Simulation summary

| crystal | space group | functional | reflectance at 450 nm [%] | reflectance at 550 nm [%] | reflectance at 633 nm [%] | reflectance at 650 nm [%] |
|---|---|---|---|---|---|---|
| Ag3In | P63/mmc | r2SCAN | 69 | 67 | 72 | 75 |